Crystal & Case & Functional & Remark & Result \\
\hline
(0001)-oriented LaF$_3$ surface & ligand transfer F* + SiBr(CH3)3 → Br* + SiF(CH3)3, which hands Br to a top La atom (originally bonded to 9 F), surface area of 1.33 nm² per cell & r2SCAN+rVV10 & - & Bader charge of the reacting F at the TS -0.87 e; Bader charge of the reacting Si at the TS 2.90 e; Bader charge of the reacting Br at the TS -0.66 e \\
F-covered Ru(10-10) (1.1 F atoms per nm² on the terrace) & etch step *RuO2 + *F → RuO2F(g) (the Ru is an adatom, and takes F from the terrace), surface area of 0.92 nm² per cell & r2SCAN+rVV10 & its electronic state is in doubt; r2SCAN+rVV10's magnetism here may be an artefact & Bader charge of the reacting F at the TS -0.63 e \\